1. ScB4 (P4/mbm): DFT (PBE) density ρ 3.11 g/cm3, atomisation energy per atom 6.30 eV/atom, density of states at the Fermi level 0.12 per eV per atom
2. LiGaSn (P6$_{3}$mc): r2SCAN meta-GGA net magnetic moment μ 0.00 μB/atom
3. LiC$_{6}$I (P3): r2SCAN meta-GGA net magnetic moment μ 0.00 μB/atom
4. ReP$_{2}$O$_{7}$ (R-3): HSE06 hybrid DFT computed direct gap E$_{g}$^dir 3.44 eV
5. Li$_{4}$BiSe$_{2}$I$_{3}$ (R-3m): r²SCAN+D4 net magnetic moment μ 0.00 μB/atom
6. La$_{4}$Cr$_{4}$O$_{11}$ (Pm): r²SCAN+U density ρ 6.62 g/cm3, energy above the convex hull of competing phases 64 meV atom⁻¹
7. ScPd$_{2}$Tl (Fm-3m): r2SCAN meta-GGA V/N 17.9 Å³/atom
8. NaGaTe₂ (I4/mcm): HSEsol V/N 27.8 Å³/atom
9. dehydroxylated pyrophyllite (Al$_{2}$Si$_{4}$O$_{11}$) (P-1): r²SCAN+rVV10 net magnetic moment μ 0.00 μB/atom
10. Na$_{2}$MnO$_{4}$ (sodium manganate) (Cmcm): r²SCAN+U V/N 13.4 Å³/atom
11. LuF$_{3}$ (lutetium fluoride) (P6$_{3}$/m): r2SCAN meta-GGA modulus of rigidity 43 GPa, Young's modulus E 112 GPa
12. AuBrF (Ibam): r²SCAN+rVV10 V/N 21.4 Å³/atom
13. NaFeF$_{4}$ (sodium tetrafluoroferrate) (Cmcm): r²SCAN+U density ρ 2.76 g/cm3 [experiment: NaFeF4 (NaNbO2F2 type, P21/c): density = 3.28 g/cm³ (single crystal, measured density)]
14. InF$_{3}$ (indium fluoride) (R-3c): r²SCAN+U+rVV10 ΔH$_{f}$ -2.81 eV/atom [experiment: formation enthalpy = -1189.9 kJ/mol (298 K)]
15. NaNbCl6 (P312): r²SCAN+rVV10 ΔH$_{f}$ -1.71 eV/atom
16. NaAgF4 (I4/mcm): QSGW with the vertex bandgap E$_{g}$ (QSGW + vertex) 6.11 eV, lowest direct QP bandgap (QSGW incl. vertex correction) 6.23 eV